Computed values

Na substituting for K in rhombohedral potassium metathioborate (KBS2) [R-3c] (on 1 of 6 sublattice sites) was studied in r²SCAN+rVV10 (remark: doubtful: it includes the strain energy of another functional's geometry), where its energy of substitution equals 0.48 eV.

Within PET-MAD-S 1.6 (machine-learned potential), Sb substituting for Si (site 3 of 10) in monoclinic Si5C [Cm] (on 1 of 30 sublattice sites) is found to have an energy of substitution of 1.48 eV.

Within LAK, Au substituting for Ir (site 1 of 2) in cubic Ti6Ir7Al16 [Fm-3m] (on 1 of 7 sublattice sites) (remark: doubtful: it includes the strain energy of another functional's geometry) is found to have an energy of substitution of 1.40 eV.

Within HSE06, P substituting for Se (site 5 of 7) in Y4ScSe7 [Cm] (1 in 21) is found to have an energy of substitution of 0.84 eV.

C substituting for O (4-fold site) in HP-clinoenstatite magnesium metasilicate (on 1 of 24 sublattice sites) was studied in HSE06, where its energy of substitution equals 9.11 eV.

Within PBEsol, Si substituting for Ge in tetragonal Ni9Ge2As [P4/mmm] (on 1 of 8 sublattice sites) is found to have an energy of substitution of -0.71 eV.

Within HSE06, vanadium substituting for Ti (next to 5 C and 1 N) in tetragonal TiHfCN [P4mm] (on 1 of 12 sublattice sites) (remark: doubtful: it includes the strain energy of another functional's geometry) is found to have an energy of substitution of 1.49 eV.

Within WC, Cd substituting for Ag in cubic AgAl7 [Fm-3m] (on 1 of 4 sublattice sites) (remark: doubtful: it includes the strain energy of another functional's geometry) is found to have an energy of substitution of 0.33 eV.

Bi substituting for S (site 4 of 4) in 6R-tantalum disulfide (on 1 of 16 sublattice sites) was studied in r²SCAN+D3(BJ), where its energy of substitution equals 2.37 eV.

Ge substituting for Al in tetragonal LaZn2Al2 [I4/mmm] (on 1 of 10 sublattice sites) was studied in HSE06 (remark: doubtful: it includes the strain energy of another functional's geometry), where its energy of substitution equals 0.06 eV.

Within rev-vdW-DF2, N substituting for C (next to 4 Si) in trigonal Ta2TiSi2C5 [P3m1] (on 1 of 15 sublattice sites) (remark: doubtful: it includes the strain energy of another functional's geometry) is found to have an energy of substitution of -1.27 eV.

Within MACE-MPA-0 (machine-learned potential), O substituting for N in rhombohedral ordered Ca2NCl0.5I0.5 [R-3m] (on 1 of 8 sublattice sites) is found to have an energy of substitution of -3.18 eV.

Within HSE06+D3(BJ), Zn substituting for Au (6-fold site) in Au2BrI [Cmme] (1 in 16) (remark: doubtful: it relaxed to a cell whose proportions differ from the given one's by over 8%) is found to have an energy of substitution of 0.23 eV.

Within PBEsol, I substituting for S (next to 4 Cd) in CdHgS2 [P3m1] (1 in 16) is found to have an energy of substitution of 0.77 eV.

Within LDA, Hg substituting for Al in hexagonal YCu2Al3 [P6/mmm] (on 1 of 18 sublattice sites) (remark: doubtful: it includes the strain energy of another functional's geometry) is found to have an energy of substitution of 0.29 eV.

P substituting for Te in rhombohedral Hf2Te3 [R-3] (on 1 of 18 sublattice sites) was studied in HSE06 (remark: doubtful: it includes the strain energy of another functional's geometry), where its energy of substitution equals -0.35 eV.

Within MS0, Sb substituting for Pt (site 1 of 2) in TiPt3Te8 [P-3m1] (1 in 12) (remark: doubtful: it includes the strain energy of another functional's geometry) is found to have an energy of substitution of 1.72 eV.

Mn substituting for Ti in Heusler TiCo2Al (on 1 of 8 sublattice sites) was studied in MACE-MPA-0 (machine-learned potential), where its energy of substitution equals 1.01 eV.

Si substituting for Al (site 6 of 6) in CoCu3Al6 [P3m1] (1 in 18) was studied in PBEsol, where its energy of substitution equals 0.73 eV.

Within r2SCAN, Sr substituting for Ba in cubic LiBa2RuO6 [Fm-3m] (on 1 of 8 sublattice sites) is found to have an energy of substitution of 0.18 eV.

Ge substituting for Nb in monoclinic TlNbOF4 [C2] (on 1 of 4 sublattice sites) was studied in HSE06 (remark: doubtful: it includes the strain energy of another functional's geometry), where its energy of substitution equals 6.54 eV.

Pd substituting for Ag (site 1 of 5) in tetragonal Au3Ag12Cu [P4/mmm] (on 1 of 24 sublattice sites) was studied in r²SCAN+SOC (remark: doubtful: it includes the strain energy of another functional's geometry), where its energy of substitution equals -0.32 eV.

O substituting for N in orthorhombic Ga4NPAs2 [Pmm2] (on 1 of 4 sublattice sites) was studied in r2SCAN, where its energy of substitution equals -2.19 eV.

Within MACE-MPA-0 (machine-learned potential), Al substituting for Si in tetragonal Hg2SiTe4 [I-4] (on 1 of 5 sublattice sites) is found to have an energy of substitution of -0.99 eV.

Cd substituting for Mg in cubic MgYAu2 [Fm-3m] (on 1 of 8 sublattice sites) was studied in MACE-MPA-0 (machine-learned potential), where its energy of substitution equals 0.34 eV.

Within r2SCAN, vanadium substituting for Nb (14-fold site) in monoclinic Nb6CP2 [C2/m] (on 1 of 18 sublattice sites) is found to have an energy of substitution of 0.55 eV.

Within r2SCAN, Mn substituting for Ni in tetragonal FeNi2S4 [I4_1/amd] (on 1 of 8 sublattice sites) (remark: doubtful: it includes the strain energy of another functional's geometry) is found to have an energy of substitution of -1.52 eV.

As substituting for P in tetragonal AgZnPS4 [I-4] (on 1 of 5 sublattice sites) was studied in PBEsol+D3(BJ) (remark: doubtful: it includes the strain energy of another functional's geometry), where its energy of substitution equals 1.05 eV.

Ti substituting for In in ε-indium sulfide (on 1 of 16 sublattice sites) was studied in r2SCAN (remark: doubtful: the run may have ended in a false, metastable or unconverged electronic or spin state), where its energy of substitution equals -1.53 eV.

Within PBEsol, Li substituting for Pt in tetragonal Ba3PtO4 [I4/mmm] (on 1 of 4 sublattice sites) is found to have an energy of substitution of 0.04 eV.

Within LDA, Cl substituting for O in rhombohedral Na2LaO6I [R-3] (on 1 of 18 sublattice sites) (remark: doubtful: it includes the strain energy of another functional's geometry) is found to have an energy of substitution of 0.47 eV.

Within PBEsol, Al substituting for Zn (site 2 of 3) in monoclinic ordered Mg0.375Cd0.25Zn0.375Se [Pm] (on 1 of 6 sublattice sites) (remark: doubtful) is found to have an energy of substitution of 0.77 eV.